First-principles data

TiAl3(112) on top of Tc(10-11) by r2SCAN+rVV10 -> work of separation 4.78 J/m², shortest distance across 2.56 Å, contact potential -0.635 eV
PtSb(10-11) contact on Ag3AsS4(110) by r2SCAN+rVV10 with HSE06 band edges (remark: this method failed a lab check: a barrier's change between two metals on one substrate) -> electron barrier 0.581 eV, hole barrier 1.01 eV
Ba3W2O9(01-12) on a ZnTe(110) substrate by r2SCAN+rVV10 with HSE06 band edges -> valence offset (film less substrate) -2.90 eV, conduction offset (film less substrate) -0.0118 eV
CuAl(001) on top of CuAlTe2(110), coincidence cell 2 by r2SCAN+rVV10 -> shortest distance across 2.49 Å, interface dipole 0.0420 eV
MgAu(111) contact on PrSF(001) by r2SCAN+rVV10 with HSE06 band edges (remark: this method failed a lab check: a barrier's change between two metals on one substrate; 4f levels left out) -> electron barrier -0.317 eV, hole barrier 2.39 eV
Ag(111)/ZrO2(111) (baddeleyite structure) interface by r2SCAN+rVV10 -> spacing 2.20 Å
BP(110) on top of CaGe2O5(100) by r2SCAN+rVV10 -> work of separation 1.15 J/m², shortest distance across 1.43 Å, interface dipole -0.522 eV
In0.25Al0.4375Ga0.3125As/In0.625Al0.3125Ga0.0625As on InP(001) by HSE06+SOC -> electron barrier from the first layer into the second -0.248 eV, hole barrier from the first layer into the second -0.0203 eV, theoretical first layer's gap 1.30 eV, theoretical second layer's gap 1.03 eV
Pm-3m ScPt(110) on Fm-3m KH(100), fit 2 by r2SCAN+rVV10 (remark: this method failed a lab check: work of separation) -> work of separation 0.634 J/m²
WSi2N4/ZrSSe vdW heterojunction by r2SCAN+rVV10 with HSE06 band edges -> electron barrier from the lower sheet into the upper 2.00 eV
TaN(10-10) (P-6m2) on top of GeAsSe(001), coincidence cell 2 by r2SCAN+rVV10 -> shortest distance across 3.20 Å, interface dipole 0.0808 eV
BP(110) on a GaAs(110) substrate by r2SCAN+rVV10 with HSE06 band edges -> valence offset (film less substrate) -0.154 eV, conduction offset (film less substrate) 0.491 eV
P63/mmc Ti2GaC(0001) on Fm-3m Cu(100), fit 3 by r2SCAN+rVV10 -> work of separation 4.32 J/m², shortest distance across 2.54 Å, contact potential 0.191 eV
junction between In0.9375Ga0.0625As0.9375Sb0.0625 and In0.75Al0.25As0.8125Sb0.1875, (001) orientation, at the in-plane lattice constant of InAs by HSE06+SOC -> electron barrier from the first layer into the second 0.347 eV, hole barrier from the first layer into the second -0.00675 eV, theoretical first layer's gap 0.202 eV, theoretical second layer's gap 0.542 eV
YAg(110) on top of YTaO4(001) by r2SCAN+rVV10 -> shortest distance across 2.14 Å, interface dipole -0.205 eV
AlGaAs2(100) [zincblende (110)] on top of Si(100) by r2SCAN+rVV10 -> shortest distance across 2.31 Å
Imma Ca3GeO(121) on Fm-3m Mg2Sn(110) by r2SCAN+rVV10 -> work of separation 1.17 J/m², shortest distance across 2.76 Å, interface dipole -1.57 eV
Si0.09375Ge0.90625/ZnS0.5Se0.125Te0.375 on GaAs(110) by HSE06+SOC (remark: this method failed a lab check: barrier for electrons) -> electron barrier from the first layer into the second 0.278 eV
PdTe2 contact to WSe2 monolayer by r2SCAN+rVV10 -> unrelaxed work of separation 0.286 J/m², spacing 3.52 Å, work function of the contact 4.80 eV, change of vacuum level on adding the sheet -0.128 eV
PtO2(100) on top of SnO(001) by r2SCAN+rVV10 -> work of separation 2.03 J/m², shortest distance across 2.00 Å, interface dipole 3.11 eV
IrSi/InAs(001) metal-semiconductor junction by r2SCAN with HSE06 band edges (remark: this method failed a lab check: a barrier's change between two contacts on one III–V crystal; this method failed a lab check: a barrier's change between two nitrides or other such compounds on Si or Ge) -> electron barrier -0.721 eV, hole barrier 0.970 eV
Sc2O3(100) on top of Zr3GeO8(001) by r2SCAN+rVV10 -> work of separation 1.79 J/m², shortest distance across 2.11 Å, interface dipole -0.232 eV
junction between β-In0.25Ga1.75O3 and β-In0.5Ga1.5O3, (−201) orientation, at the in-plane lattice constant of β-In0.25Ga1.75O3 by a dielectric-dependent hybrid+SOC (remark: this method failed a lab check: barrier for holes) -> hole barrier from the first layer into the second -0.144 eV
AlP(110) on top of BaMg2P2(0001) by r2SCAN+rVV10 -> work of separation 0.968 J/m², shortest distance across 2.43 Å, interface dipole 1.75 eV
P-3m1 Ta2C(01-11) on Pnma Co2Si(001) by r2SCAN+rVV10 -> work of separation 3.91 J/m², shortest distance across 1.87 Å, contact potential -0.220 eV
MgBr2/MoTeSe vdW heterojunction by HSE06 with r2SCAN's spin-orbit shift -> theoretical lower sheet's gap 1.59 eV, theoretical upper sheet's gap 5.90 eV
Ba3SiO5(112) on a ZnTiO3(10-14) substrate by r2SCAN+rVV10 with HSE06 band edges -> valence offset (film less substrate) 3.41 eV, conduction offset (film less substrate) 3.58 eV
TiAl3(101) on top of BiTi8O7(010) by r2SCAN+rVV10 -> work of separation 1.98 J/m², shortest distance across 2.64 Å, contact potential 1.34 eV
R-3m Bi3Se4(0001) on Fd-3m C(111) by r2SCAN+rVV10 with HSE06 band edges (remark: this method failed a lab check: a barrier's change between two metals on one substrate) -> electron barrier 3.99 eV
Pnma LaBO3(100) on Pna21 LiB3O5(210) by r2SCAN+rVV10 with HSE06 band edges -> valence offset (film less substrate) 1.00 eV, conduction offset (film less substrate) -0.682 eV
GaAs0.625Sb0.375/GaSb on GaAs0.3125Sb0.6875(110) by HSE06+SOC -> electron barrier from the first layer into the second 0.618 eV, hole barrier from the first layer into the second -0.387 eV, theoretical first layer's gap 0.331 eV, theoretical second layer's gap 0.562 eV
MgO gate dielectric on GaN by r2SCAN meta-GGA (remark: a learned potential made the glass) -> insulator density 2.91 g/cm³, insulator's optical permittivity 2.90